Calculated properties

Within harmonic transition-state theory on optB88-vdW//rev-vdW-DF2, the surface reaction SiH2I2(ad) → SiHI2(ad) + H(ad) on the Si termination of C54-TiSi2(111) in the presence of 10.3 preadsorbed Cl atoms per nm² (cell cross-section 1.36 nm^2) (remark: the same calculation in rev-vdW-DF2 missed its lab check on clean surfaces' barriers; the surface itself rearranges; the layer rearranges into a lower form than its reference; the layer has a lower arrangement that the search missed; counts from the reactant's rearranged layer; may include a further rebuilding of the surface; the barrier may be too low, as DFT didn't follow the whole path) is found to have a base-10 logarithm of the forward reaction rate constant in s⁻¹ at 200 °C of -4.3, a base-10 logarithm of the forward reaction rate constant in s⁻¹ at 300 °C of -1.2 and a base-10 logarithm of the forward reaction rate constant in s⁻¹ at 400 °C of 0.9.
A surface Ti atom (bonded to 6 O; 1.5 Å below the adsorbate-free surface's top heavy atom; Ti-O 1.83 to 2.18 Å) beside intact adsorbed ZrCl4 on OH-terminated anatase TiO2(001) (4.7 terminal OH nm⁻²) (adsorbed at an areal density of 0.78/nm²) was studied in HSE06 ΔSCF on r2SCAN+rVV10 geometries (remark: its lab check passed, but had no case like this; the real surface's full reconstruction is left out; its calibration, in a metal, may not carry over; less sure, as electrons probably drifted into a level that the hole pulls down; less sure for a transition metal in a compound), where its BE(Ti 2p3/2) relative to E_vac of the surface prior to adsorption (single-line experimental calibration) equals 463.85 eV.
the gas-phase ligand exchange Hf(N(CH3)2)3Cp + Al(CH3)3 → Hf(N(CH3)2)2(CH3)Cp + Al(N(CH3)2)(CH3)2 was studied in PW6B95-D3(BJ)//ωB97X-D3(BJ) (remark: not checked against measurements), where its enthalpy of reaction at 298 K equals 0.5 kJ mol⁻¹.
polar orthorhombic (Pca21) ZrO2 with Sc on 12.5% of the cation sites and Mo on 6.25% of the cation sites (stress-free, one quasi-random Zr26Sc4Mo2O64 cell, uniform polarization reversal with the polar and spacer layers swapping roles) was studied in r2SCAN+rVV10, where its mean anion displacement between the two polarization states, relative to the cations equals 0.517 angstrom and its mean effective charge of an anion over its switching displacement equals -1.96 e.
Within binary-encounter-Bethe (BEB) theory on Hartree-Fock orbitals with an ωB97M-V threshold, gaseous RhMeF2 (name: difluoro(methyl)rhodium) (remark: not checked against measurements) is found to have an electron-impact ionization rate constant (Maxwellian EEDF, T_e = 2 eV) of 6.3e-17 m³/s and an electron-impact ionization rate constant (Maxwellian EEDF, T_e = 3 eV) of 7.1e-16 m³/s.
Within r2SCAN ΔSCF on r2SCAN+rVV10 geometries, a C atom (bonded to 3 H and N; one of 8 alike) of intact adsorbed Ti(NMe2)4 on Mo(110) (clean surface) (adsorbed at an areal density of 0.89/nm²) (remark: not checked against measurements; the hole is probably overscreened in this small cell; a charge-transfer final state, so the main line may lie higher) is found to have a core-level C 1s binding-energy shift (relative to C bonded to 3 H and N in gaseous Ti(NMe2)4, a mean over 8 such atoms, after adding the adsorbate-free surface's work function) of 0.09 eV and a final-state (screening) part of the C 1s shift (relative to C bonded to 3 H and N in gaseous Ti(NMe2)4, a mean over 8 such atoms, after adding the adsorbate-free surface's work function) of -1.60 eV.
(111) cleavage through a layer of substitutional Bi on Cu sites in Cu in Fm-3m, cubic (Γ_Bi = 9.04 nm⁻² (1 per 2 primitive 2D cells), cell charge q = 0, cleaved between atomic planes spaced by 2.06 Å) was studied in RPBE on rescaled r2SCAN geometries (remark: not checked against measurements; the guests by themselves already part the crystal), where its relaxed cleavage energy (sum over both faces) equals 0.581 J/m^2.
C on O's site next to Ti on Hf's site in HfO2 in Pca21 (charge +1, spin 1/2, on the O site with 3 Hf at a mean 2.10 Å, about C1 symmetry, nucleus: O with 1 C at 1.41 Å, 2 Hf at 2.18 to 2.42 Å and 1 Ti at 2.20 Å, 1.41 Å from the atom with the most spin) was studied in PBEsol on HSE06 geometries (remark: this charge is never the stable one; the electron may be partly the host's own), where its a_iso(¹⁷O) equals -2.73 MHz, its electron–nuclear dipolar coupling constant T for ¹⁷O (A∥ = A_iso + 2T) equals -14.0 MHz, its ¹⁷O quadrupole coupling constant equals -6.00 MHz and its spin density integrated over the atom's Voronoi cell equals 0.089 electrons.
The band of the antisymmetric Zn-O stretch of O bonded to Mo and three Zn (the lower in wavenumber of 2 such; one mode per cell) at the reacting site after the step MoO2Cl2 → MoO2Cl* + Cl* on clean wurtzite ZnO(10-10) (supercell cross-section 1.3 nm²) was studied in r2SCAN+rVV10 (remark: not checked against measurements; the product may have lower forms; less sure, as it couples to atoms that were held), where its IR intensity per cell with the field normal to the surface equals 0.2 km/mol.
Within RPBE//r2SCAN+rVV10, the ligand transfer F* + Si(CH3)4 → CH3* + SiF(CH3)3, which hands CH3 to a top Sn atom (originally bonded to 5 O and 1 F) on fluorinated (110) face of rutile-phase SnO2 carrying 9.3 fluorine atoms per square nanometer (1.29 nm^2 surface supercell) (remark: r2SCAN+rVV10 missed its lab check on barriers; a higher saddle may lie on the way; a lower path may exist; sensitive to the slab's thickness; the product has a lower form) is found to have an overall energy barrier, desorption included (largest energy rise from any state to any later state) of 1.93 eV.
Co at the La position (Co_La) in A-type La2O3 (spin-polarized, total moment 6 μB at charge state +2 and 5 μB at charge state +1) was studied in r2SCAN (remark: the same atoms are lower as another defect; the spin is unsure; one charge would lose its carrier to a band; the host itself traps this carrier about as well; this method missed its lab check), where its double donor level (2+/+) above E_v equals -0.04 eV and its double donor level (2+/+) below E_c equals 4.26 eV.
an Os adatom on Hf(0001) was studied in transition-state theory on PBEsol (remark: the same calculation in r2SCAN+rVV10 missed its lab check on barriers), where its hopping rate per path in the easiest direction at 25 °C equals 1e+06 s⁻¹, its hopping rate per path in the easiest direction at 100 °C equals 2e+07 s⁻¹, its hopping rate per path in the easiest direction at 250 °C equals 6.2e+08 s⁻¹ and its hopping rate per path in the easiest direction at 400 °C equals 4.1e+09 s⁻¹.
Within PBEsol, gallium-doped Hf0.5Zr0.5O2, antipolar orthorhombic phase (Pbca), 12.5% of cation sites doped, 3.12% of oxygen sites vacant as compensation (film constrained in plane to the (001) net of the polar phase, biaxially strained by -2%, own lowest-energy orientation, alloy modeled by one Hf14Zr14Ga4O62 SQS) (remark: not checked against measurements) is found to have a film energy relative to the polar orthorhombic phase (Pca2_1) film of -2.9 meV per formula unit.
Within r2SCAN, the bound Cl–vacancy pair, with the vacancy on the Ti site, in TiB2 in P6/mmm, hexagonal (chlorine with 6 B and 2 Ti in its coordination shell) (remark: rough, from a coarse k-mesh) is found to have a relaxation volume of 7.7 Å3.
The etch step (*Si)2SiCl2 + Br(g) → (*Si)SiBrCl2 + *Si• (Br• breaking the Si-Si back bond; once the site has reacted with 1 Cl2) on dimer-reconstructed Si(100)-(2×1) surface with each dimer atom capped by one Cl (1.18 nm^2 surface supercell) was studied in HSE06-D3(BJ)//r2SCAN+rVV10 (remark: not checked against measurements; includes the strain of a crowded layer; the path was followed in a higher electronic state; without the halogen atom's spin-orbit coupling), where its reaction energy with the separated reactants as the zero of energy equals -1.91 eV.
Within HSE06 on r2SCAN+rVV10 geometries, Ca/Ti co-doped rocksalt Al0.67Sc0.33N with 8.33% Ca and 8.33% Ti on the cation sites (no applied stress, one SQS realization with cell contents Al24Sc16Ti4Ca4N48) (remark: this method missed its lab check) is found to have a computed bandgap energy (counting any defect levels) of 1.10 eV.